a 180° domain wall on the (010) plane of Pca2_1 ZrO2 (tetragonal distortion pattern preserved, polar layers offset by half a unit cell, strain perpendicular to the polar axis of 0% along a and -1.5% along b) was studied in HSE06 on r²SCAN+rVV10 geometries (remark: not checked against measurements), where its calculated band gap Eg (of a single domain, on the supercell's k-mesh) equals 5.50 eV, its calculated band gap Eg (with the walls, on the supercell's k-mesh) equals 5.45 eV, its ΔEv (relative to single domain) equals 0.06 eV and its conduction-band edge shift relative to a single domain equals 0.02 eV. TiO2 in the rutile structure with Al on 1 of the Ti sites and F on 1 of the O sites in 8 formula units (lowest-energy config. found, fully strained (101) epi film on SnO2, SG P1) was studied in HSE06 on r²SCAN+rVV10 geometries (remark: not checked against measurements; for one orientation of the dopants), where its calculated band gap Eg equals 3.83 eV. Within PBEsol, lutetium-doped Ga0.75Sc0.25N, hexagonal BN-like polymorph with planarity enforced, 4.17% cation-site doping (zero stress, one Ga34Sc12Lu2N48 special quasirandom structure (SQS)) (remark: the same calculation in HSE06 missed its lab check) is found to have a calculated band gap Eg (counting any defect levels) of 1.46 eV. Within PBEsol, polar orthorhombic (Pca21) HfO2 with Pb on 3.12% of the cation sites and compensating vacancies on 1.56% of the O sites (stress-free, one quasi-random Hf31PbO63 cell) (remark: not checked against measurements) is found to have a calculated band gap Eg (counting any defect levels) of 3.08 eV. w-Al0.75Sc0.25N:Y with Y at 2.08% of cation sites (zero stress, single Al35Sc12YN48 SQS, lowest-energy unconstrained switching path found, 48 f.u. reversed) was studied in HSE06 on r²SCAN+rVV10 geometries, where its calculated band gap Eg (at the transition state) equals 4.18 eV. Within LDA, 2D NbOBr2 (monolayer, NbOI2 prototype) (at -2% strain along the metal-oxygen chain axis with the other axis held, relaxed from a polar start) (remark: not checked against measurements; it has no polar well) is found to have a calculated band gap Eg of 0.68 eV. Within HSE06 on r²SCAN+rVV10 geometries, Hf-substituted perovskite SrTiO3 (1 Hf on Ti sites per 4 formula units) ((001)-oriented film under 0% biaxial strain, space group P1) (remark: not checked against measurements; for one orientation of the dopants) is found to have a calculated band gap Eg of 3.79 eV. zb-GaN:Zn,Zr with Zn on 12.5% and Zr on 12.5% of cation sites (zero stress, one Ga36Zn6Zr6N48 special quasirandom structure (SQS)) was studied in HSE06 on r²SCAN+rVV10 geometries (remark: this method missed its lab check), where its calculated band gap Eg (counting any defect levels) equals 2.71 eV. NaCl-type MgO with 1 Be substituted for Mg per 16 formula units (monoclinic Cm-phase film, (111) orientation, biaxial strain of -1%) was studied in PBEsol (remark: not checked against measurements), where its calculated band gap Eg equals 4.62 eV. t-phase Hf0.5Zr0.5O2 (space group P42/nmc) with 12.5 cation% Sn (zero stress, one Hf14Zr14Sn4O64 special quasirandom structure (SQS)) was studied in HSE06 on r²SCAN+rVV10 geometries (remark: not checked against measurements), where its calculated band gap Eg (counting any defect levels) equals 5.54 eV. TiO2:Al (rutile, 2 Al_Ti + 1 V_O in 16 f.u.) (lowest-energy configuration found, (100) film under 0% biaxial strain, space group Cm) was studied in PBEsol (remark: not checked against measurements; functionals give different space groups), where its calculated band gap Eg equals 2.01 eV. Within HSE06 on r²SCAN+rVV10 geometries, wurtzite AlN co-doped with Ca (4.17% of cation sites) and Zr (4.17% of cation sites) (zero stress, single Al44Ca2Zr2N48 SQS, lowest-energy unconstrained switching path found, 48 f.u. reversed) is found to have a calculated band gap Eg (at the transition state) of 4.48 eV. Within HSE06 on r²SCAN+rVV10 geometries, orthorhombic antipolar HfO2 (space group No. 61, Pbca) containing silicon on 6.25% of its cation sites (zero stress, one Hf30Si2O64 special quasirandom structure (SQS)) (remark: not checked against measurements) is found to have a calculated band gap Eg (counting any defect levels) of 5.55 eV. VO3 in C2/m was studied in optB88-vdW//rev-vdW-DF2 (remark: has imaginary modes; open d shells are described poorly without a U; on a k-mesh that can miss the band edges), where its calculated band gap Eg equals 0.05 eV. layered hexagonal (held flat) GaN with Ca on 12.5% of the cation sites and Ti on 12.5% of the cation sites (stress-free, one quasi-random Ga36Ca6Ti6N48 cell) was studied in LDA (remark: the same calculation in HSE06 missed its lab check), where its calculated band gap Eg (counting any defect levels) equals 1.36 eV. polar o-HfO2 co-doped with cation-site V (12.5%) and anion-site N (6.25%) (zero stress, one Hf28V4O60N4 special quasirandom structure (SQS)) was studied in HSE06 on r²SCAN+rVV10 geometries (remark: not checked against measurements), where its calculated band gap Eg (counting any defect levels) equals 3.66 eV. t-Hf0.5Zr0.5O2:Be (P42/nmc) with 3.12% Be on the cation sublattice and 1.56% charge-compensating V_O on the O sublattice (zero stress, one Zr16Hf15BeO63 special quasirandom structure (SQS)) was studied in HSE06 on r²SCAN+rVV10 geometries (remark: not checked against measurements), where its calculated band gap Eg (counting any defect levels) equals 5.72 eV. t-Hf0.5Zr0.5O2:Dy (P42/nmc) with 18.8% Dy on the cation sublattice and 4.69% charge-compensating V_O on the O sublattice (zero stress, one Hf13Zr13Dy6O61 special quasirandom structure (SQS)) was studied in HSE06 (remark: not checked against measurements; the tetragonal cell is distorted, and is tetragonal only on average; nearer to cubic than to tetragonal; 4f levels left out), where its calculated band gap Eg (counting any defect levels) equals 5.61 eV. the polar Pca2₁ phase of Hf0.5Zr0.5O2 with 6.25 cat.% Er and compensating vacancies on 1.56% of O sites (zero stress, single Hf15Zr15Er2O63 SQS, lowest-energy unconstrained switching path found, 32 f.u. reversed) was studied in HSE06 on r²SCAN+rVV10 geometries (remark: 4f levels left out), where its calculated band gap Eg (at the transition state) equals 5.35 eV. polar orthorhombic (Pca21) HfO2 (film orientation (111), 0% biaxial strain, lowest unconstrained path located for switching 32 formula units) was studied in HSE06 on r²SCAN+rVV10 geometries, where its calculated band gap Eg (at the transition state) equals 6.16 eV. Within HSE06 on r²SCAN+rVV10 geometries, In-substituted Pbca Hf0.5Zr0.5O2 (antipolar orthorhombic), In/(all cations) = 18.8%, compensating O vacancy site fraction = 4.69% (zero stress, one Hf13Zr13In6O61 special quasirandom structure (SQS)) (remark: not checked against measurements) is found to have a calculated band gap Eg (counting any defect levels) of 4.34 eV. w-ZnO:Be with Be at 25% of cation sites ((0001) epitaxial film, +3% biaxial strain, alloy modeled by one Zn36Be12O48 SQS) was studied in HSE06 on r²SCAN+rVV10 geometries (remark: this method missed its lab check), where its calculated band gap Eg (counting any defect levels) equals 3.38 eV. wurtzite GaN co-doped with Zn (16.7% of cation sites) and Ti (16.7% of cation sites) (zero stress, one Ga32Zn8Ti8N48 special quasirandom structure (SQS)) was studied in LDA (remark: the same calculation in HSE06 missed its lab check), where its calculated band gap Eg (counting any defect levels) equals 1.27 eV. layered hexagonal (held flat) ZnO with Cd on 4.17% of the cation sites (stress-free, one quasi-random Zn46Cd2O48 cell) was studied in r2SCAN (remark: the same calculation in HSE06 missed its lab check), where its calculated band gap Eg (counting any defect levels) equals 1.40 eV.